First-principles data

BaLiSi (P63/mmc) by DFT-LDA (remark: doubtful: it includes the strain energy of another functional's geometry) => ΔEf -0.19 eV/atom
K5CuSb2 (R-3m) by r2SCAN meta-GGA => CBM effective mass 0.22 m_e
HfWO5 (Pm), +2% biaxial strain parallel to (001), zero out-of-plane strain by r2SCAN meta-GGA => CBM effective mass 1.13 m_e
Ti2Ni3 (Cmcm), uniaxial strain ε = +2% along [100] by MEAM (force field) (remark: doubtful: it relaxed to a cell whose proportions differ from the given one's by over 8%) => volume 13.1 Å3/atom
La2CdPtO6 (R-3), uniaxial strain ε = +1.2% along [1-100] by DFT (PBEsol) => volume 13.6 Å3/atom
Mg2Zn3Te2O3 (P1) by HSE06 hybrid DFT => volume 17.4 Å3/atom
CdSnO2 (Pmm2), external pressure of 8 GPa by HISS => CBM effective mass 0.28 m_e
Al4SnGeTe2 (I-4), uniaxial strain ε = -2.4% along [110] by MACE-MPA-0 (machine-learned potential) => E_strained − E_unstrained 3.080 meV per atom, axial stress under uniaxial loading (tensile positive) -1.430 GPa
Mo3Ir2Ni (P-6m2) by vdW-DF-C09 (remark: doubtful: it includes the strain energy of another functional's geometry) => ΔEf -0.09 eV/atom
C26H18N4Ni (Cmc21), external pressure of 1 GPa by r2SCAN+rVV10 => theoretical lowest direct bandgap 1.433 eV
C4H5N3O2 (P1), uniaxial strain ε = +2% along [010] by HSE06+D3 => theoretical electronic band gap 3.41 eV
Ba2CeSnO6 (Fm-3m) by MGGAC => theoretical electronic band gap 2.75 eV
Ba2MnO3 (P-3m1) by HSE06 hybrid DFT => net magnetic moment μ 0.83 μB per atom
Sc3C2 (R-3m), at 5 GPa by r2SCAN meta-GGA => volume 15.9 Å3/atom
LiBC (P63/mmc) by PET-OMAD-S (machine-learned potential) => volume 7.5 Å3/atom
Hf2FeCo6 (C2/m) by mBEEF (remark: doubtful: it includes the strain energy of another functional's geometry) => ΔEf -0.27 eV/atom